DFT results

formula	space group	theory	result
NiMn₂O₈	P-3, No. 147	r2SCAN+U+rVV10	bulk modulus B 26 GPa
VF₄	Pmna, No. 53	r2SCAN+U+rVV10	largest sphere-integrated spin magnetic moment 0.75 μ_B; average spin splitting within 1 eV below the valence band maximum 0.002 eV; average spin splitting in the lowest 1 eV of unoccupied states 0.004 eV; energy of the lowest competing magnetic order relative to the lowest altermagnetic order 0.0 meV per magnetic atom